Computed values

| crystal | space group | theory | result |
|---|---|---|---|
| La3Mg7Tl4 | Immm | DFT-r2SCAN | ρ(300 K) 59.8 uOhm cm |
| AuAsS | Pca2_1 | HSE06+D3 | net magnetization 0.00 μ_B/atom |